Simulation summary

Crystal, Case, Theory, Remark, Thermodynamic threshold energy at 0 K [eV]
dissociative ionization of gaseous PHCl2 into PCl2 + H⁺ + 2 e⁻ by electron impact, -, CCSD(T)//ωB97X-D3(BJ), not checked against measurements, 16.67
gas-phase dissociative ionization e⁻ + WF6(NMe3) → WF6 + NMe3⁺ + 2 e⁻, -, ωB97M-V//ωB97X-D3(BJ), not checked against measurements, 8.22
gas-phase ion-pair dissociation e⁻ + GeH3I → GeH2I⁺ + H⁻ + e⁻, -, PBE0-D3(BJ)//ωB97X-D3(BJ), not checked against measurements, 10.43
dissociative ionization of gaseous TaCl3Br2 into TaCl2Br2 + Cl⁺ + 2 e⁻ by electron impact, -, ωB97M-V//ωB97X-D3(BJ), not checked against measurements, 16.45
gas-phase dissociative ionization e⁻ + MoCp(allyl)(CO)2 → MoCp(CO)2 + allyl⁺ + 2 e⁻, -, PBE0-D3(BJ)//ωB97X-D3(BJ), not checked against measurements, 11.54
gas-phase dissociative ionization e⁻ + AsMe3 → AsMe2⁺ + CH3 + 2 e⁻, -, r2SCAN-D4//ωB97X-D3(BJ), not checked against measurements, 10.47
gas-phase dissociative ionization e⁻ + SiH(OEt) → Si(OEt) + H⁺ + 2 e⁻, -, CCSD(T)//ωB97X-D3(BJ), not checked against measurements, 16.78
"gas-phase electron–VO(NH2)2 collision process yielding the V(NH2)2⁺ fragment ion, a neutral O atom and 2 free electrons", -, CCSD(T)//ωB97X-D3(BJ), not checked against measurements; some of this molecule's thresholds have a large triples correction, 13.88
"gas-phase electron–TaClBr collision process yielding the TaBr⁺ fragment ion, a neutral Cl atom and 2 free electrons", -, r2SCAN-D4//ωB97X-D3(BJ), not checked against measurements; a ground state's spin is unsure, 12.52
gas-phase dissociative ionization e⁻ + Htriaz → (CH3)2CHNN + NHiPr⁺ (rearranged) + 2 e⁻, "parent molecule: 1,3-diisopropyltriazene", r2SCAN-D4//ωB97X-D3(BJ), -, 6.73
gas-phase dissociative ionization e⁻ + MoCp(OMe) → Mo(OMe) + Cp⁺ + 2 e⁻, -, B2GP-PLYP-D3(BJ)//ωB97X-D3(BJ), not checked against measurements, 12.66
the gas-phase dissociative ionization e⁻ + EtCp → C5H4 (SMILES [C]1C=CC=C1) + C2H5⁺ + 2 e⁻, parent molecule: ethylcyclopentadienyl radical, ωB97M-V//ωB97X-D3(BJ), not checked against measurements, 12.45
gas-phase ion-pair formation e⁻ + toluene → Ph⁺ + CH3⁻ + e⁻, -, PBE0-D3(BJ)//ωB97X-D3(BJ), not checked against measurements, 12.62
the gas-phase dissociative electron attachment e⁻ + InOF → InF⁻ + O, -, PBE0-D3(BJ)//ωB97X-D3(BJ), not checked against measurements, 1.60
the gas-phase dissociative ionization e⁻ + AsMe2(SMe) → AsMe(SMe)⁺ + CH3 + 2 e⁻, -, CCSD(T)//ωB97X-D3(BJ), not checked against measurements, 9.69
gas-phase dissociative ionization e⁻ + MoO2Cl(NEt2) → MoOCl(NEt2) + O⁺ + 2 e⁻, -, r2SCAN-D4//ωB97X-D3(BJ), not checked against measurements; a ground state's spin is unsure, 20.51
dissociative electron attachment to gas-phase ReOCl3 yielding ReOCl2⁻ + Cl, -, B2GP-PLYP-D3(BJ)//ωB97X-D3(BJ), not checked against measurements, 1.20
the gas-phase dissociative electron attachment e⁻ + BF2(NH3) → BF(NH3) + F⁻, -, PBE0-D3(BJ)//ωB97X-D3(BJ), "not checked against measurements; a ligand is only loosely held, with no true bond", 2.59
gas-phase dissociative electron attachment e⁻ + InMe2(OSiMe3) → InMe2⁻ + OSiMe3, -, PBE0-D3(BJ)//ωB97X-D3(BJ), not checked against measurements, 2.87
gas-phase ion-pair formation e⁻ + SrMe2 → SrMe⁺ + CH3⁻ + e⁻, -, r2SCAN-D4//ωB97X-D3(BJ), not checked against measurements, 7.03
gas-phase ion-pair formation e⁻ + ScCl2(NHMe) → ScCl2⁻ + NHMe⁺ (rearranged) + e⁻, -, r2SCAN-D4//ωB97X-D3(BJ), not checked against measurements, 8.79
dissociative ionization of gaseous GeOCl2 into GeCl2 + O⁺ + 2 e⁻ by electron impact, -, r2SCAN-D4//ωB97X-D3(BJ), not checked against measurements, 17.13
gas-phase ion-pair dissociation e⁻ + SiF2Br → SiFBr⁺ + F⁻ + e⁻, -, ωB97M-V//ωB97X-D3(BJ), not checked against measurements, 10.97
"gas-phase electron–TaCl2 collision process yielding the TaCl⁺ fragment ion, a neutral Cl atom and 2 free electrons", -, r2SCAN-D4//ωB97X-D3(BJ), not checked against measurements; a ground state's spin is unsure, 12.61
gas-phase dissociative electron attachment e⁻ + MeSH → SMe⁻ + H, parent molecule: methanethiol, ωB97M-V//ωB97X-D3(BJ), not checked against measurements, 1.86
gas-phase ion-pair dissociation e⁻ + HfH2Cl → HfHCl⁺ + H⁻ + e⁻, -, B2GP-PLYP-D3(BJ)//ωB97X-D3(BJ), not checked against measurements, 9.74
the gas-phase dissociative electron attachment e⁻ + SeI3 → SeI2⁻ + I, -, PBE0-D3(BJ)//ωB97X-D3(BJ), not checked against measurements, -1.97
the gas-phase dissociative ionization e⁻ + RuBr3 → RuBr2⁺ + Br + 2 e⁻, -, ωB97M-V//ωB97X-D3(BJ), not checked against measurements; a ground state's spin is unsure, 11.18
"process e⁻ + CF3CH2CH3 → CF3CH2⁻ + CH3 (DEA, gas phase)", "parent molecule: 1,1,1-trifluoropropane", r2SCAN-D4//ωB97X-D3(BJ), not checked against measurements, 2.30
dissociative electron attachment to gas-phase SiHClI2 yielding SiHClI⁻ + I, -, PBE0-D3(BJ)//ωB97X-D3(BJ), not checked against measurements, 0.55
the gas-phase ion-pair formation e⁻ + Mn(MeCp)(CO) → Mn(CO)⁺ + MeCp⁻ + e⁻, -, PBE0-D3(BJ)//ωB97X-D3(BJ), not checked against measurements, 8.33
the gas-phase dissociative ionization e⁻ + SiEt3 → SiEt2 + C2H5⁺ + 2 e⁻, -, CCSD(T)//ωB97X-D3(BJ), not checked against measurements, 10.59